We ran r²SCAN+rVV10//rev-vdW-DF2 on SiFI on Si/Ti-terminated Ti5Si3(0001) (remark: the same calculation in rev-vdW-DF2 missed its lab check; run without spin, with rev-vdW-DF2's change with spin added; the program warned about an electronic state) and found that its formation energy (against HF(g), SiH4(g), HI(g) and H2(g)) is -3.96 eV.

We ran r²SCAN+rVV10//rev-vdW-DF2 on CH2CH2OH adsorbed on Ir(111) precovered with 1.9 (EtCp) per nm² (1.61 nm² cell) (remark: the same calculation in rev-vdW-DF2 missed its lab check on clean surfaces) and found that its formation energy (against CH4(g), H2O(g) and H2(g)) is 1.37 eV.

When adsorbed CH3CHI on Pt(111) is calculated with rev-vdW-DF2 (remark: this method missed its lab check), the formation energy (against CH4(g), HI(g) and H2(g)) is 0.21 eV.

When CH3O adsorbed on Ru(0001) already carrying 5.9 CO adsorbates per square nanometre (simulation cell of 1.02 nm² in the surface plane) is calculated with optB88-vdW//rev-vdW-DF2 (remark: the same calculation in rev-vdW-DF2 missed its lab check on clean surfaces), the formation energy (against CH4(g), H2O(g) and H2(g)) is 0.16 eV and the change in adsorption energy from the clean surface (positive if weaker) is -0.11 eV.

When interstitial oxygen near the interface between amorphous HfO2 and the underlying amorphous SiO2 (4.0 Å from interface 1 in a-SiO2, bonded to 2 O for q = +2 and to 3 Hf for q = -2, E_F at the VBM of a-HfO2, relative to O2 molecules) is calculated with HISS (remark: one site in one model; the defect moves or rebonds away from this site; not converged with the cell's size; its depth differs with its charge; not checked against measurements), the formation energy (charge -2) is 5.70 eV.

When an O vacancy near the o-Hf0.5Zr0.5O2(100)/a-Al2O3 interface (3.3 Å into the orthorhombic Hf0.5Zr0.5O2 from interface 1, at a site bonded to 1 Hf + 2 Zr, Fermi level at the VBM of orthorhombic Hf0.5Zr0.5O2, against O2 molecules) is calculated with HISS (remark: one site in one model; not checked against measurements), the formation energy (charge +2) is -2.60 eV, the formation energy (charge +1) is 1.83 eV, the formation energy (charge 0) is 6.79 eV, the formation energy (charge -1) is 12.75 eV and the formation energy (charge -2) is 18.67 eV.

When interstitial O in the Si2N2O/Si(001) interface region (4.4 Å from interface 1 on the amorphous Si2N2O side, Fermi level at the Si VBM, O2 molecules as reference, 2 Si neighbours (q = 0), 3 Si neighbours (q = -2)) is calculated with HSE06 (remark: one site in one model; not converged with the cell's size; not checked against measurements), the formation energy (charge -2) is 1.24 eV.

When missing O atom near the interface of amorphous HfO2 with amorphous Al2O3 (1.9 Å into the a-HfO2 layer from interface 1, bonded to 3 Hf, E_F at E_V(a-HfO2), reference: O2 molecules) is calculated with r2SCAN (remark: one site in one model; not checked against measurements), the formation energy (charge +1) is 3.52 eV, the formation energy (charge 0) is 6.76 eV, the formation energy (charge -1) is 10.27 eV and the formation energy (charge -2) is 14.01 eV.

When adsorbed SiH2I on the Ni-terminated δ-phase Ni2Si(100) slab (lattice parameters b < a < c) with a preadsorbed Si coverage of 13.4 nm⁻² (simulation cell of 1.05 nm² in the surface plane) is calculated with RPBE//rev-vdW-DF2 (remark: the same calculation in rev-vdW-DF2 missed its lab check on clean surfaces; the surface itself rearranges), the formation energy (against SiH4(g), HI(g) and H2(g)) is -1.13 eV.

We ran RPBE//rev-vdW-DF2 on HfNF2 on Hf/N-terminated HfN(100) (remark: the same calculation in rev-vdW-DF2 missed its lab check) and found that its formation energy (against Hf(s), HF(g), NH3(g) and H2(g)) is -4.26 eV.

When CCO adsorbed on Rh(100) is calculated with rev-vdW-DF2 (remark: this method missed its lab check), the formation energy (against CH4(g), H2O(g) and H2(g)) is 2.35 eV.

When interstitial O near the interface of amorphous HfO2 on monolayer WS2 (3.7 Å into the amorphous HfO2 from interface 2, bonded to 2 Hf at charge 0, bonded to 4 Hf at charge -2, Fermi level at the VBM of monolayer WS2, against O2 molecules) is calculated with HSE06+D3(BJ) (remark: one site in one model; its depth differs with its charge; not checked against measurements), the formation energy (charge -1) is 2.12 eV.

When HCOO adsorbed on Mo(110) already carrying 10.7 CO adsorbates per square nanometre (simulation cell of 1.12 nm² in the surface plane) is calculated with optB88-vdW//rev-vdW-DF2 (remark: the same calculation in rev-vdW-DF2 missed its lab check on clean surfaces), the formation energy (against H2O(g), CH4(g) and H2(g)) is 0.78 eV and the change in adsorption energy from the clean surface (positive if weaker) is 1.04 eV.

We ran HSE06 on interstitial H near the interface of Al2O3 on In-terminated InP(001) (0.7 Å into the amorphous Al2O3 from interface 2, the lower cation-terminated (001) face of InP against Al2O3, bonded to 1 O at charge +1, bonded to 1 In at charge -1, Fermi level at the VBM of InP, against H2 molecules) (remark: one site in one model; includes a wider rearrangement of the stack; its depth differs with its charge; not checked against measurements) and found that its formation energy (charge +1) is -1.65 eV.

We ran HSE06 (relaxed in HSE06) on interstitial O in amorphous In-Ga-Zn-O with an In:Ga:Zn atomic ratio of 1:2:1 (at a site where it rests at charge 0 as a peroxide ion, with O bonded to In at 2.11 Å, In at 2.21 Å, and O bonded to Zn at 2.03 Å, Zn at 2.21 Å, In at 2.25 Å, Fermi level at the conduction band minimum, against ½O2) (remark: a learned potential made the glass; not checked against measurements, and a related check on crystals missed; one site in one model) and found that its formation energy (charge 0) is 0.55 eV, its formation energy (charge -1) is 0.40 eV and its formation energy (charge -2) is -1.04 eV.

We ran rev-vdW-DF2 on CHOH on Al/Ru-terminated RuAl(110) (remark: this method missed its lab check) and found that its formation energy (against CH4(g), H2O(g) and H2(g)) is 0.96 eV.

We ran HSE06 on Si on Al's site near the interface of amorphous Al2O3 on amorphous SiO2 (4.9 Å into the amorphous Al2O3 from interface 2, at a site bonded to 5 O, Fermi level at the VBM of amorphous Al2O3, against Si and fcc Al) (remark: one site in one model; includes a wider rearrangement of the stack; a hybrid's energy for a metal is a doubtful reference; not checked against measurements) and found that its formation energy (charge +1) is -1.63 eV and its formation energy (charge 0) is 3.55 eV.

When CNH adsorbed on an IrSi(011) slab (axes b < a < c), Si-terminated and precovered with 15.3 Si per nm² (simulation cell of 1.57 nm² in the surface plane) is calculated with RPBE//rev-vdW-DF2 (remark: the same calculation in rev-vdW-DF2 missed its lab check on clean surfaces; the surface itself rearranges; an adsorbed state may be short-lived; the layer is metastable), the formation energy (against CH4(g), NH3(g) and H2(g)) is 2.56 eV and the change in adsorption energy from the clean surface (positive if weaker) is 0.30 eV.

We ran r2SCAN on an H interstitial defect near the HfO2–GaAs(110) interface (6.2 Å into the GaAs from interface 2, the lower (110) face of GaAs against HfO2, bonded to 1 As + 1 Ga at charge +1, bonded to 1 Ga at charge -1, Fermi level at the VBM of GaAs, against H2 molecules) (remark: one site in one model; not checked against measurements) and found that its formation energy (charge 0) is 1.94 eV and its formation energy (charge -1) is 2.14 eV.

When interstitial C near the SiO2/4H-SiC interfaces on both polar faces (model 3) (1.9 Å into the 4H-SiC from interface 1, the Si face, (0001), of 4H-SiC against SiO2, bonded to 1 C + 2 Si at charge +2, bonded to 4 Si at charge -2, Fermi level at the VBM of 4H-SiC, against graphite) is calculated with HSE06 (remark: one site in one model; the defect moves or rebonds away from this site; its depth differs with its charge; not checked against measurements), the formation energy (charge -1) is 7.78 eV and the formation energy (charge -2) is 10.75 eV.

When SiH3SiH2SiH2 adsorbed on Ni/Si-terminated NiSi(111) precovered with 2.6 PF3 per nm² (1.16 nm² cell) is calculated with r²SCAN+rVV10//rev-vdW-DF2 (remark: the same calculation in rev-vdW-DF2 missed its lab check on clean surfaces), the formation energy (against SiH4(g) and H2(g)) is -0.92 eV and the change in adsorption energy from the clean surface (positive if weaker) is 0.25 eV.

When nitrogen on the oxygen site near the interface of a-Al2O3 on a-InGa3Zn2O8 (6.3 Å into the amorphous InGa3Zn2O8 from interface 1, at a site bonded to 1 Ga + 2 In + 1 Zn, Fermi level at the VBM of amorphous InGa3Zn2O8, against N2 molecules and O2 molecules) is calculated with HSE06 (remark: one site in one model; includes a wider rearrangement of the stack; not converged with the cell's size; an unsure charge correction; not checked against measurements), the formation energy (charge +5) is -7.16 eV and the formation energy (charge +3) is -2.77 eV.

We ran r2SCAN on an H interstitial near the interface of fully strained In0.5Ga0.5P on GaAs(001) (5.3 Å into the In0.5Ga0.5P from interface 1, bonded to 1 P at charge +1, bonded to 1 Ga at charge -1, Fermi level at the VBM of GaAs, against H2 molecules) (remark: one site in one model; not checked against measurements) and found that its formation energy (charge 0) is 1.76 eV.

We ran HISS on an O vacancy near the a-HfO2/monolayer-WSe2 interface (in a-HfO2, 2.0 Å from interface 1, site bonded to 3 Hf, E_F at the monolayer WSe2 VBM, referenced to molecular O2) (remark: one site in one model; the defect moves or rebonds away from this site; includes a wider rearrangement of the stack; a lower structure may be missing; not checked against measurements) and found that its formation energy (charge +2) is 3.02 eV.

We ran rev-vdW-DF2 on CH2OH bound to the Si-terminated (210) face of HfSi (unit cell with b < c < a) (remark: this method missed its lab check) and found that its formation energy (against CH4(g), H2O(g) and H2(g)) is 0.96 eV.

When Al(C2H5)3Cl* on Al-terminated D0₂₃ (tI16) ZrAl3(110) is calculated with rev-vdW-DF2 (remark: this method missed its lab check), the formation energy (against Al(s), CH4(g), HCl(g) and H2(g)) is 1.68 eV.

We ran DD-PBE0 on the fluorine-on-oxygen substitutional defect in amorphous indium-gallium-zinc oxide (In:Ga:Zn molar ratio of 10:1:1) (E_F at CBM, vs. ½F2 and ½O2, original O-site coordination: 1 Zn (2.03 Å) + 3 In (2.13, 2.16, 2.37 Å)) (remark: a learned potential made the glass; not checked against measurements; one site in one model; includes a lasting rearrangement of the glass) and found that its formation energy (charge +1) is -1.18 eV.

We ran RPBE//rev-vdW-DF2 on CCCCC adsorbed on the I-precovered (3.3 nm⁻²), Al/Co-terminated CoAl(110) surface (simulation cell of 0.91 nm² in the surface plane) (remark: the same calculation in rev-vdW-DF2 missed its lab check on clean surfaces) and found that its formation energy (against CH4(g) and H2(g)) is 10.99 eV and its change in adsorption energy from the clean surface (positive if weaker) is 1.08 eV.

We ran DD-PBE0 on H_O (one H on an O site) in amorphous SnO2 (site-averaged, E_F at the CBM, relative to ½O2 and ½H2) (remark: a learned potential made the glass; not checked against measurements) and found that its formation energy (charge +1) is 2.80 eV.

When interstitial Si near the interface of SiO2 on Si(001) (model 3) (2.3 Å into the amorphous SiO2 from interface 1, bonded to 2 O + 2 Si at charge +2, bonded to 3 Si at charge -2, Fermi level at the VBM of Si, against Si) is calculated with HISS (remark: one site in one model; its depth differs with its charge; not checked against measurements), the formation energy (charge -1) is 3.36 eV and the formation energy (charge -2) is 6.00 eV.

When SiH3SiH2SiH2 adsorbed on Ru/Si-terminated CsCl-type RuSi(110) precovered with 3.1 PF3 per nm² (simulation cell of 0.97 nm² in the surface plane) is calculated with r²SCAN+rVV10//rev-vdW-DF2 (remark: the same calculation in rev-vdW-DF2 missed its lab check on clean surfaces; an adsorbate has partly split), the formation energy (against SiH4(g) and H2(g)) is -2.51 eV and the change in adsorption energy from the clean surface (positive if weaker) is 1.04 eV.

When interstitial oxygen near the interface between amorphous ZrO2 and the underlying amorphous Al2O3 (2.7 Å into the amorphous Al2O3 from interface 1, bonded to 1 Al + 1 O at charge +2, bonded to 2 Al + 1 Zr at charge -2, Fermi level at the VBM of amorphous ZrO2, against O2 molecules) is calculated with HSE06 (remark: one site in one model; not converged with the cell's size; its depth differs with its charge; not checked against measurements), the formation energy (charge -1) is 2.91 eV.